First-principles data

1. orthorhombic CrO5V2 [Cmcm, orthorhombic], (023)-oriented surface: r2SCAN surface energy 0.9 J/m2
2. orthorhombic GePbSnY [Cmcm, orthorhombic]: r2SCAN bulk modulus 61 GPa
3. orthorhombic CoO4Sc2 [Pnma, orthorhombic]: r²SCAN+U volume 11 Å³/atom
4. Si22BAsO48 [C2]: r2SCAN bulk modulus 43 GPa
5. hexagonal O4RbSc19Zr4 [P-6m2, hexagonal]: r2SCAN share of the equilibrium shape on its main form of face 84 %, elongation of the equilibrium shape 1, sphericity of the equilibrium shape 0.44
6. Mo2Ni3Si [P63/mmc]: r2SCAN shear modulus 141 GPa, Young's modulus 359 GPa
7. trigonal CsF7Mg4O6Sb2 [P312, trigonal]: HSE06 theoretical least direct gap 5.16 eV
8. TcAs2 [Im-3m]: r²SCAN+rVV10 net moment 0.0 μB/atom
9. rhombohedral Hf2N5Y3 [R-3m, rhombohedral]: r²SCAN, harmonic lowest optical phonon at Γ (negative if imaginary) by r2SCAN 76 cm⁻¹, highest phonon at Γ without the LO shift by r2SCAN 544 cm⁻¹, lowest phonon among the waves that double the cell (negative if imaginary) by r2SCAN 47 cm⁻¹, most imaginary phonon (negative, or 0 if there is none) by r2SCAN 0 cm⁻¹, top of the phonon spectrum by r2SCAN 569 cm⁻¹, mean phonon frequency by r2SCAN 319 cm⁻¹
10. hexagonal MgPt3SbTl [P6_3/mmc, hexagonal]: r²SCAN+rVV10 volume 20 Å³/atom
11. SrTh2BiSb2 [P-3m1]: r²SCAN+rVV10 density 8.08 g/cm³, energy above competing phases 24 meV/atom, cohesive energy 4.89 eV/atom, states at Fermi level 0.38 per eV per atom
12. triclinic Br3Mg2S2 [P-1, triclinic]: r2SCAN theoretical band gap 2.3 eV
13. triclinic GaNb7O12 [P1, triclinic]: r2SCAN volume 11 Å³/atom
14. rhombohedral Al3CuTi2 [R-3m, rhombohedral]: r2SCAN net moment 0.3 μB/atom
15. tetragonal K2Nb5O9 [P4/mmm, tetragonal], (001)-oriented surface: r2SCAN surface energy 0.9 J/m2
16. cubic AsLu3S3 [Pm-3m, cubic]: r²SCAN+rVV10 bulk modulus 87 GPa
17. cubic Mg2S3Se5Sn3 [P2_13, cubic]: r²SCAN+rVV10 bulk modulus 52 GPa
18. monoclinic Al7FMnNb8O31 [Pm, monoclinic]: r²SCAN0 energy of formation -3.1 eV/atom
19. Y2RuO6 [P21/c], neutral Ru vacancy, Ru-rich: r2SCAN defect formation energy 7.1 eV
20. hexagonal tungsten tetraboride (WB4) [P6_3/mmc, hexagonal]: r2SCAN volume 8 Å³/atom
21. Pd3Cu21Ag2Au10 [C2/m]: r2SCAN volume 14 Å³/atom
22. tetragonal Ba4CaFe6LaO16 [P4/mmm, tetragonal]: r²SCAN+U energy of formation -2.4 eV/atom
23. CoNi5Cu5ZnH6 [Pmmm]: r2SCAN bulk modulus 175 GPa
24. chalcopyrite copper gallium ditelluride: r2SCAN electronic permittivity by r2SCAN 11.53; vs lab value: electronic permittivity = 8 (298 K, from refractive index squared)